Simulation summary

Formula	Symmetry	System	experiment	Theory	Computed band gap [eV]
Bi2Ga4PSb	I-42m, no. 121	at p = 0.5 GPa	-	r²SCAN	0.0
SeZn	P6_3mc, no. 186	in the unit cell of ZnS	unstrained SeZn (zincblende, F-43m): band gap = 2.7 eV (298 K)	PBE0@PBE	3.9